PBE+SOC gives trigonal Li2F (space group P-3m1) (with the lattice vectors of Ag2F) a computed energy gap of 0.0 eV.